DFT results

1. substitutional N on the O site near the interface of Al2O3 on Al0.25Ga0.75N(0001), 2.9 Å into the amorphous Al2O3 from interface 2, the N face, (000-1), of Al0.25Ga0.75N against Al2O3, at a site bonded to 3 Al, Fermi level at the VBM of Al0.25Ga0.75N, against N2 molecules and O2 molecules: hybrid DFT (HSE06) (remark: one site in one model; its depth differs with its charge; not checked against measurements) formation energy (charge +1) 5.35 eV
2. free-standing Hf0.5Zr0.5O2 slab (parent phase: polar orthorhombic Pca21, orientation: (101), cation layers: 8), spontaneous polarization along c, Hf and Zr on alternating atomic planes, substitutional NH on O sites at 1 per 37 Å² of each surface: r2SCAN on r2SCAN+rVV10 geometries (remark: not checked against measurements; includes the effect of the field from its faces' net charge; the bare film is only metastable; it may have no barrier to the lower form; only metastable) energy change from the bare film (per O replaced by NH, taking up NH3 and giving off H2O, negative if favorable) 1.015 eV
3. Y- and Nb-codoped o-ZrO2 (Pca2₁), Y at 6.25% and Nb at 6.25% of the cation sublattice, (001) film, +2% biaxial strain, Zr28Y2Nb2O64 SQS cell, homogeneous polarization switching via the tetragonal phase: HSE06 on r2SCAN+rVV10 geometries (remark: not checked against measurements; the path passes a structure below both polar states; the band's highest image may be no saddle; the tetragonal structure is no minimum here, so the path may pass by others) switching barrier 18.3 meV per formula unit
4. alpha-quartz SiO2 [P3221], Hf on Si's site next to S on O's site, charge +3, spin 1/2, about C1 symmetry, nucleus: O with 1 S at 1.58 Å and 1 Si at 1.74 Å, 1.58 Å from the atom with the most spin: hybrid DFT (HSE06) net p spin on the atom (in its PAW sphere) 0.142 electrons
5. atomic I on mixed-terminated (Ni/Si) NiSi(111) pre-dosed with 6.0 I per nm², periodic surface cell of 1.16 square nanometres: rev-vdW-DF2 (remark: the surface itself rearranges; the layer rearranges into a higher form than its reference, and a lower one may exist) net Bader charge on the adsorbate -0.28 e, work function change on adsorption 0.01 eV, highest harmonic wavenumber of the adsorbate 120 cm-1
6. H_i in a-In-Ti-O (In:Ti = 5:1), mean across samples: r2SCAN + transition-state theory (remark: a learned potential made the glass; the activation energy is too high, to judge by measurements on In-Ga-Zn oxides) log10 of the defect's diffusivity in cm²/s (charge +1, at 100 °C) -18.2, log10 of the defect's diffusivity in cm²/s (charge +1, at 200 °C) -14.7, log10 of the defect's diffusivity in cm²/s (charge +1, at 300 °C) -12.3, log10 of the defect's diffusivity in cm²/s (charge +1, at 400 °C) -10.7
7. rutile GeO2 (P42/mnm) doped with Sb on 6.25% of the Ge sites (2.2×10²¹ cm⁻³), non-SOC calculation, ordered array of neutral impurities, host at its undoped r2SCAN lattice constants: TASK on r2SCAN geometries (remark: the same calculation in HSE06 missed its lab check) theoretical change in the band gap (undoped host with as many electrons in jellium) -0.020 eV, rise of the absorption edge (undoped host with as many electrons in jellium) 1.791 eV, optical effective mass (undoped host with as many electrons in jellium) 0.559 m_e, unscreened plasma energy (undoped host with as many electrons in jellium) 2.35 eV
8. pristine (110) surface of rutile SnO2, ordered monolayer of the amine C8H19N (R-NH2 → RNH2*, R = octyl), packing density 4.66 molecules/nm², 2 per supercell: rev-vdW-DF2 (remark: sensitive to the slab's thickness; not every molecule is bonded to the surface) number of gauche bonds in the tails 0 per cell, mean number of bonds to the surface 0.5 per molecule, bond length from the molecule's N to the surface's Sn 2.25 Å